Computed values

| crystal | symmetry | case | method | mean lattice constant a (of the host's cell) [Å] | mean lattice constant c (of the host's cell) [Å] |
|---|---|---|---|---|---|
| Ru | P6<sub>3</sub>/mmc | ordered Mn-for-Ru substitution (1 per 16 Ru sites), charge-neutral Ru<sub>15</sub>Mn cell with P-6m2 symmetry | RPBE | 2.727 | 4.307 |